- ScMn2Si2 (I4/mmm): LDA+U average DOS within approximately ±0.2 eV of the Fermi level 0.633 states/eV per atom, spin polarisation of the electronic states near the Fermi level 27.12 %, maximum spin magnetic moment on a single atom 1.578 Bohr magnetons
- monoclinic ordered Cd0.25Hg0.25Zn0.5Te (#8): DFT (PBEsol) hole effective mass (harmonic mean over directions) 0.093 mₑ, Hill shear modulus 18.34 GPa, VRH Young's modulus 48.51 GPa, highest Γ-point phonon frequency of the simulation cell 180.1 cm⁻¹, ΔE_mix vs. Cm HgZnTe2 and Cm CdZnTe2 0.554 meV atom⁻¹, ν_H 0.323